Calculated properties

- tetragonal Hf₃ZrC₂N₂ [P4mm], neutral Hf monovacancy (site 3 of 3), 32 atoms/cell: SCAN near-Fermi-level density of states (DOS, window half-width ≈ 0.4 eV) 0.163 states/eV per atom
- orthorhombic Hg₃Zn₂SeTe₄ [Imm2]: r2SCAN-L (remark: doubtful: the gap is so narrow that the bands may be crossed or inverted) theoretical minimum direct band gap 0.051 eV
- tetragonal francium silver gold chloride (Fr₂AgAuCl₆) [I4/mmm], (100) facet, slab thickness = 10.9 Å: r2SCAN+rVV10 conduction band minimum below the vacuum level 5.0 eV
- triclinic Ga₄Al₂PAs₅ [P1], neutral P antisite on the Al site (site 1 of 2), relative to the pure elements, supercell of 24 atoms: PBEsol+D3(BJ) (remark: doubtful: it includes the strain energy of another functional's geometry) E_f 2.5 eV